{"compound": "LiCuHf2Se5", "space_group": "Cmcm", "method": "PBE", "remark": "doubtful", "directional harmonic mean hole mass ⟨1/mh*⟩⁻¹ [m₀]": 0.403}